With PET-OMAD-S (machine-learned potential), we obtain for Y3SnSb4 in Pm-3m an enthalpy of formation of -0.84 eV per atom.
Calculations on PNO in I2₁2₁2₁, #24 with PET-OMat-S (machine-learned potential) yield an average volume per atom of 13.0 Å³ per atom.
With MACE-MPA-0 (machine-learned potential), we obtain for TiCu₂As₂ in P3̄m1, #164 a single-crystal elastic constant C44 of 38.37 GPa, a νH of 0.328, a longitudinal sound speed in the polycrystalline material of 4.785 km s⁻¹, a polycrystalline shear wave velocity of 2.422 km s⁻¹ and an elastic Debye temperature θD of 318.9 K.
Calculations on NbTa₅As₂P₄ in P1, #1 with r²SCAN yield an avg. distance from Ta to its 6 NNs of 2.561 Å.
Calculations on ZrHfS₂Te₂ in P3m1, #156 with LDA yield an average volume per atom of 25.0 Å³ per atom.
With SOGGA11-X, we obtain for AgSrO₂ in C2/m, #12 (+2.4% uniaxial strain along [001]) a calculated minimum direct band gap of 3.426 eV.
Calculations on InScSe₂ in P6₃/mmc, #194 with HSE06 yield a min. optical phonon freq. at Γ (imag. as negative) of 36.10 cm-1.
Calculations on Pt₆WTi in P6̄m2, #187 with PBEsol yield a min. optical phonon freq. at Γ (imag. as negative) of 75.51 cm-1, an e-ph resistivity at 300 K (I ∥ ab) of 36.94 uOhm cm, a ρc (phonon-limited, 300 K) of 42.37 uOhm cm, an electron-phonon coupling parameter of 0.294 and a 300 K electron mean free path of 6.208 nm.
Calculations on AuLa₂ in P3̄m1, #164 with SOGGA (remark: doubtful) yield a mean magnitude of the group velocity on the Fermi surface of 2.785 10⁵ m/s.
Calculations on BeZnSn2P2As2 in P1 with HSE06 yield a calculated minimum direct band gap of 1.539 eV.
Calculations on Al₇GaP₈ in P3m1, #156 with r²SCAN (remark: without LO-TO splitting) yield a highest-frequency Γ mode without LO–TO splitting of 490 cm-1.
With LDA, we obtain for F in Fmmm (at 1 GPa) a min. optical phonon freq. at Γ (imag. as negative) of -67.69 cm-1.